Calculated properties

| compound | symmetry | system | theory | remark | result |
|---|---|---|---|---|---|
| tetragonal Al5CoTi2 | P4/mmm | at 4.5 GPa | LDA+SOC | - | net moment 0.03 μB per atom |
| monoclinic Al3As2GaN2 | Cm | (010) biaxial strain, ε = -1% | DFT-HSE06 | - | calculated smallest direct gap 0.837 eV |
| tetragonal Fe2NiRh5 | I4/mmm | - | DFT-PBEsol | - | energy of formation -0.02 eV per atom |
| monoclinic HfO5SeZr | Pm | uniaxially strained by -1.5% along [010], zero transverse strain | rev-vdW-DF2 | - | mean electron mass 0.54 electron masses |
| rhombohedral GaIr3Mg2 | R-3m | - | MS-PBEl | - | energy of formation -0.31 eV per atom |
| rhombohedral BiNa2S6Ta | R-3 | - | MACE-MPA-0 (machine-learned potential) | - | energy of formation -0.55 eV per atom |
| Mg2MnAs2O8 | P-1 | - | PBEsol+SOC | - | net moment 0.38 μB per atom |
| monoclinic MnTe4Ti | C2/m | (100) biaxial strain, ε = -1.6% | r2SCAN+rVV10 | - | lattice constant a 14.61 Å; lattice constant b 3.792 Å; lattice constant c 6.503 Å; density 6.296 g/cm³; mean distance to the nearest neighbour 2.729 Å; shortest distance from Mn to its first shell of neighbours 2.717 Å |
| CoSnO3 | R-3 | -3% uniaxial strain along [0001] | HSEsol | - | largest spin moment on one atom 2.724 μB |
| Al3B4P5As2 | Imm2 | +1.5% biaxial strain in the (010) plane | DFT-HSE06 | - | calculated smallest direct gap 0.837 eV |
| AlMn | P4/mmm | +1.2% biaxial strain in the (001) plane | PET-OMat-S (machine-learned potential) | not the ground state; doubtful: it relaxed to a cell whose proportions differ from the given one's by over 8% | volume 13.4 Å³ per atom |
| W2RuPd2Si4 | P3m1 | - | DFT-HSE06 | - | calculated band gap 0.00 eV |
| monoclinic CeO4W | C2/c | - | DFT-HSE06 | doubtful: it includes the strain energy of another functional's geometry | energy of formation -2.81 eV per atom |
| Rh6CoPt | Cmmm | - | DFT-r2SCAN | - | density of states within about 0.2 eV of the Fermi level 1.164 states/eV per atom; spin polarisation near the Fermi level -1.00 %; largest spin moment on one atom 2.283 μB |
| KLaCl4 | P4/mmm | - | DFT-PBEsol | - | bulk modulus 31 GPa |
| monoclinic AlCuS2 | Cm | - | DFT-HSE06 | - | median energy of the optical transitions 7.108 eV |